formula, functional, B-H distance (new bond in the first product) [Å], B-H Mayer bond order (new bond in the first product), Hirshfeld charge on the B in the first product [e], Al-Br distance (new bond in the second product) [Å], Al-Br Mayer bond order (new bond in the second product), Hirshfeld charge on the Al in the second product [e]
exchange reaction BBr3(g) + AlH(CH3)2(g) → BHBr2(g) + Al(CH3)2Br(g), ωB97X-D3(BJ), 1.19, 0.99, 0.12, 2.27, 1.12, 0.55